First-principles data

Calculations on PtTeClF (P-1) with GAM (remark: doubtful) yield a hole mass (harmonic mean over directions) of 1.954 m_e.